Calculated properties

## LiSbSn2O6 [R3], neutral Va_Sn defect (site 1 of 2), 30-atom cell, from the pure elements
PET-OMat-S (machine-learned potential) results
E_f: 2.79 eV

## Sb2Se2Te, neutral Va_Se defect (3-fold site) in a sheet, under -1.5% of biaxial strain in its plane, 35-atom cell, from the pure elements
PBE results
E_f: 1.46 eV

## Ge2SiN4 [Cc], neutral Va_Si defect, 28-atom cell, from the pure elements
r2SCAN+D3(BJ) results
remark: doubtful: it includes the strain energy of another functional's geometry
E_f: 10.34 eV

## ordered Hf0.25Zr0.5Ti0.25O2 [I-4], neutral Va_O defect (4-fold site), 24-atom cell, from the pure elements
SevenNet-l3i5 (machine-learned potential) results
E_f: 5.55 eV

## MoW2Ge2Si4 [Cm], neutral Si_W defect (next to 10 Si), 27-atom cell, from the pure elements
PBEsol results
E_f: 4.65 eV

## pyrargyrite (Ag3SbS3), neutral Va_Sb defect, 28-atom cell, from the pure elements
PET-OMat-S (machine-learned potential) results
E_f: 2.87 eV

## ordered Sn0.375Ge0.625 [Amm2], neutral Va_Ge defect (site 3 of 4), 32-atom cell, Ge-rich
RPBE results
remark: doubtful: it includes the strain energy of another functional's geometry
E_f: 1.26 eV

## Pt2Si3 (platinum silicide) [P63/mmc], neutral Pt_i defect, 30-atom cell, Pt-rich
PBEsol results
E_f: 0.86 eV

## ordered Zr0.5Ti0.5N [R-3m], neutral Va_Ti defect, 32-atom cell, from the pure elements
MACE-MPA-0 (machine-learned potential) results
E_f: 3.47 eV

## Nb2CO2Se [P21], neutral Nb vacancy (next to 2 C and 2 O), 24-atom cell, from the pure elements
PBE results
remark: doubtful: it includes the strain energy of another functional's geometry
E_f: 3.71 eV

## ferroelectric LiTaO3 [R3c], neutral Li vacancy, 40-atom cell, from the pure elements
PBEsol results
E_f: 5.13 eV

## InGa2As3 (indium gallium arsenide) [Pm], neutral Ga_As defect (site 3 of 6), 24-atom cell, from the pure elements
PBEsol results
remark: doubtful
E_f: 1.41 eV

## NbVMo2S8 (niobium vanadium molybdenum sulfide) [P-6m2], neutral Nb_Mo defect, 36-atom cell, from the pure elements
rVV10 results
E_f: -0.54 eV

## half-Heusler TiNiSn [F-43m], neutral Ti vacancy, 24-atom cell, from the pure elements
PBEsol results
E_f: 3.95 eV

## intermetallic RuCuAl4 [I422], neutral Va_Ru defect, 24-atom cell, from the pure elements
PBE results
remark: doubtful: it includes the strain energy of another functional's geometry
E_f: 1.97 eV

## Sc3Al2GaN6 (scandium aluminum gallium nitride) [R3], neutral Ga_Sc defect, 24-atom cell, from the pure elements
LDA results
remark: doubtful: it includes the strain energy of another functional's geometry
E_f: 2.65 eV